Simulation summary

ωB97M-V//r2SCAN+rVV10 gives the reaction N-H* + AlMe2(OiPr) → N-AlMe(OiPr)* + CH4 (first ligand exchange) on (101) surface of α-cristobalite SiO$_2$ with a surface NH$_2$ density of 4.9 nm⁻² (1.63 nm² simulation cell) (remark: r2SCAN+rVV10 missed its lab check on barriers; the surface is metastable, as it has a lower form) an activation barrier (from the adsorbed state) of 1.45 eV, a transition-state energy (relative to the separated reactants) of -0.17 eV and a reverse barrier (from the adsorbed products) of 2.22 eV.